{"compound": "tetragonal MoIrNiZn", "space_group": "I-4m2, No. 119", "method": "r²SCAN", "E_f [eV per atom]": -0.13}
{"compound": "cubic ScCdPt4", "space_group": "F-43m, No. 216", "method": "r²SCAN", "E_f [eV per atom]": -0.74}
{"compound": "rhombohedral AlNiF6", "space_group": "R-3, No. 148", "method": "DFT-LDA", "remark": "doubtful: it includes the strain energy of another functional's geometry", "E_f [eV per atom]": -2.71}
{"compound": "orthorhombic La2Ir2Cu", "space_group": "Immm, No. 71", "method": "vdW-DF-cx", "remark": "doubtful: it includes the strain energy of another functional's geometry", "E_f [eV per atom]": -0.51}
{"compound": "rhombohedral ordered Cd0.25Zn0.75S0.25Te0.75", "space_group": "R3m, No. 160", "method": "PET-MAD-S 1.6 (machine-learned potential)", "E_f [eV per atom]": -0.64}
{"compound": "trigonal K3H2Br", "space_group": "P-3m1, No. 164", "method": "GGA-PBEsol", "E_f [eV per atom]": -0.74}
{"compound": "NbTa5", "space_group": "Cmmm", "method": "SevenNet-l3i5 (machine-learned potential)", "E_f [eV per atom]": 0.00}
{"compound": "orthorhombic ordered In0.75Ga0.25P0.75As0.25", "space_group": "Pmm2, No. 25", "method": "MS0", "remark": "doubtful: it includes the strain energy of another functional's geometry", "E_f [eV per atom]": -0.27}
{"compound": "orthorhombic CaGaAlS4", "space_group": "Cmcm, No. 63", "method": "GGA-PBEsol", "E_f [eV per atom]": -1.24}
{"compound": "tetragonal P2O2Te", "space_group": "I4/mmm, No. 139", "method": "HSE", "E_f [eV per atom]": 0.05}
{"compound": "rhombohedral MoTa2VC3", "space_group": "R3m, No. 160", "method": "HSE", "E_f [eV per atom]": -0.51}
{"compound": "PoTe3Cl4", "space_group": "Cm", "method": "DFT-LDA", "remark": "doubtful: it relaxed to a cell whose proportions differ from the given one's by over 8%", "E_f [eV per atom]": -0.49}